Computed values

Formula  Symmetry  Case  Method  Remark  Result  experiment
monoclinic Cu(HSO4)2  P21/c  (011) face  DFT-PBEsol  -  surface energy 0.0 J/m2  -
rhombohedral Rh2Sn3S3  R-3  (10-11) face  r2SCAN+rVV10  -  ionization energy 4.7 eV  -
monoclinic ordered Ba0.5Ca0.5TiO3  C2/c  -  DFT-r2SCAN  -  electron self-trapping energy 0.83 eV; depth of the self-trapped electron's level 1.92 eV; depth of the level of an electron self-trapped on Ti 1.92 eV  -
triclinic Pb8Zr7TcO23F  P1  -  DFT-r2SCAN  -  energy of formation -2.6 eV/atom  -
karelianite (V2O3)  -  -  r2SCANh  -  energy of formation -2.8 eV/atom  formation enthalpy = -290 kcal/mol (298 K)
tetragonal Y2Zn6Th2O6S7  P-4m2  (201) face  DFT-r2SCAN  -  surface energy 0.8 J/m2  -
Er3Au3Sb4  I-43d  -  DFT-r2SCAN  4f moments left out  net moment 0.0 μB/atom  -
MgZnTiO4  P4122  -  DFT-HSE06  -  computed least direct gap 4.51 eV  -
Ba3Cd4O7  C2/m  -  DFT-r2SCAN  -  density 6.99 g/cm³; energy above competing phases 5 meV/atom; cohesive energy 4.10 eV/atom  -
tetragonal Co2CuIn7  I4/mmm  -  r2SCAN+rVV10  -  shear modulus 43 GPa; Young's modulus 110 GPa  -
Ca5MgMn11BeP12  P1  -  DFT-r2SCAN  -  density 3.55 g/cm³; energy above competing phases 17 meV/atom; cohesive energy 3.98 eV/atom  -
rhombohedral Sr12Ca4BiAs3Te10  R-3m  neutral Te vacancy defect (VTe)  r2SCAN+rVV10  -  change of the net moment by a vacancy 0.00 μB  -